r2SCAN+rVV10 gives a zircon-type TaBO4 (110)/orthorhombic BaSiO3 (001) junction a work of separation of 0.61 J m-2, a shortest nearest-neighbour distance across the interface of 2.02 Å and a dipole potential step across the interface of 2.22 eV.
r2SCAN+rVV10 with HSE06 band edges predicts that Os (0001) on PbF2 (110) (fluorite type) has an n-type barrier height of 2.25 eV.